## surface reaction MoF5(ads) + B(ads) → MoF4(ads) + BF(ads) on Mo(110) bearing 23.2 preadsorbed B per nm², in-plane cell area 1.12 nm²
r²SCAN+rVV10//rev-vdW-DF2 results
remark: the same calculation in rev-vdW-DF2 missed its lab check on clean surfaces' barriers; the barrier may be too high, as the path starts above the reactants' lowest state; only an estimate, as no saddle converged
transition-state energy relative to that on the clean surface, both referenced to the gas phase: 1.83 eV